Simulation summary

Compound, Space group, Case, Functional, Remark, Result
Bi₄As₃Se, "Pm, no. 6", -, r2SCAN+rVV10, -, lowest plasmon excitation energy 15.61 eV; energy width ΔE of the hyperbolic window 0.00 eV
Zr₅NbMn₆, "Immm, no. 71", -, r2SCAN + spin-orbit coupling, -, MCA constant 0.37 MJ/m³
SmCu3Fe4O12, Im-3, at 600 K, r2SCAN+U, -, percentage contribution of four-phonon processes to the scattering of heat-carrying phonons 9; coherence contribution to lattice thermal conductivity in percent 18
MnAu₃, "I4/mmm, no. 139", -, r2SCAN + spin-orbit coupling, -, orbital moment of Mn with magnetisation in the [0 1 0.36] direction -0.002 μ_B; orbital contribution to the Mn magnetic moment with spins oriented along the a axis -0.001 μ_B
"I-42d ZnSiAs₂(100) on P-4m2 Si₃Ge(110) [diamond structure (100)], coincidence cell 3", -, -, HSE06, not checked against measurements, band offset VBM(ZnSiAs₂) − VBM(Si₃Ge) 0.07 eV
Na₂MnN₂, "Ibam, no. 72", -, r2SCAN + spin-orbit coupling, -, MCA constant 0.029 MJ/m³; magneto-crystalline anisotropy energy E_MCA 0.012 meV per magnetic atom
Ni₄PtCu₁₅, "P4/mmm, no. 123", -, r2SCAN, -, V_zz(Pt) -0.99 ×10²¹ V/m²; electric field gradient asymmetry η at the platinum nucleus 0.00
Sc₂ZrIr, "Pnma, no. 62", Mössbauer hyperfine parameters of 193Ir, r2SCAN, -, Ir Mössbauer ΔE_Q 5.33 mm/s; V_zz(Ir) 33.2 ×10²¹ V/m²; electric field gradient asymmetry η at the iridium nucleus 0.51